Relaxed structures from a DFT study of atomic H adsorbed on Al-terminated RuAl(100) precovered with 14.9 F per nm²

They can include metastable forms and reference structures, such as a clean host or a free molecule. Learned potentials proposed many of the starting structures, and made any amorphous part.

A slab (Al48F16HRu36), relaxed in rev-vdW-DF2 with the first 48 atoms held:
101
Lattice="10.7907 0 0 -4.1503 9.9606 0 0 0 25" pbc="T T F"
Al 0 0 6
Al 4.15 0.83 6
Al 8.3 1.66 6
Al 1.66 2.49 6
Al 5.81 3.32 6
Al -0.83 4.15 6
Al 3.32 4.98 6
Al 7.471 5.81 6
Al 0.83 6.64 6
Al 4.98 7.471 6
Al -1.66 8.3 6
Al 2.49 9.131 6
Ru 2.075 0.415 7.496
Ru 6.225 1.245 7.496
Ru -0.415 2.075 7.496
Ru 3.735 2.905 7.496
Ru 7.886 3.735 7.496
Ru 1.245 4.565 7.496
Ru 5.395 5.395 7.496
Ru -1.245 6.225 7.496
Ru 2.905 7.056 7.496
Ru 7.055 7.886 7.496
Ru 0.415 8.716 7.496
Ru 4.565 9.546 7.496
Al 0 0 8.993
Al 4.15 0.83 8.993
Al 8.3 1.66 8.993
Al 1.66 2.49 8.993
Al 5.81 3.32 8.993
Al -0.83 4.15 8.993
Al 3.32 4.98 8.993
Al 7.471 5.81 8.993
Al 0.83 6.64 8.993
Al 4.98 7.471 8.993
Al -1.66 8.3 8.993
Al 2.49 9.131 8.993
Ru 2.075 0.415 10.489
Ru 6.225 1.245 10.489
Ru -0.415 2.075 10.489
Ru 3.735 2.905 10.489
Ru 7.886 3.735 10.489
Ru 1.245 4.565 10.489
Ru 5.395 5.395 10.489
Ru -1.245 6.225 10.489
Ru 2.905 7.056 10.489
Ru 7.055 7.886 10.489
Ru 0.415 8.716 10.489
Ru 4.565 9.546 10.489
Al 0.008 0.05 11.947
Al 8.298 1.651 11.878
Al 5.814 3.29 11.948
Al 3.277 4.954 11.947
Al 0.837 6.646 11.878
Al -1.631 8.309 11.948
Al 4.214 0.788 12.012
Al 1.587 2.539 12.027
Al -0.866 4.174 11.966
Al 7.493 5.795 12.042
Al 4.968 7.479 12.021
Al 2.529 9.105 12.004
Ru 2.083 0.423 13.408
Ru 3.731 2.895 13.408
Ru 5.334 5.317 13.431
Ru 7.104 7.971 13.431
Ru 6.357 1.237 13.482
Ru -0.59 2.126 13.511
Ru 7.86 3.597 13.503
Ru 1.13 4.707 13.511
Ru -1.128 6.302 13.503
Ru 2.828 6.943 13.477
Ru 0.473 8.597 13.481
Ru 4.64 9.66 13.477
Al 4.191 0.803 14.888
Al 1.616 2.519 14.889
Al 7.372 5.876 14.896
Al 5.018 7.445 14.869
Al 2.645 9.027 15.097
Al 0.173 0.115 15.22
Al 5.681 3.201 15.222
Al 3.28 4.777 15.22
Al -1.6 8.466 15.221
Al -1.053 4.299 15.293
Al 8.317 1.647 15.681
Al 0.849 6.63 15.68
H 4.008 8.12 16.025
F 6.173 6.675 16.122
F 1.039 1.424 16.218
F 4.785 1.89 16.208
F 2.405 3.473 16.218
F 8.362 5.216 16.245
F -0.734 9.797 16.208
F 4.776 4.433 16.271
F -3.084 8.827 16.271
F 7.145 0.376 16.351
F 9.562 0.397 16.351
F 7.058 2.855 16.373
F 9.49 2.886 16.432
F 0.155 5.072 16.432
F 2.481 5.961 16.352
F -0.75 7.328 16.371
F 1.571 8.2 16.35
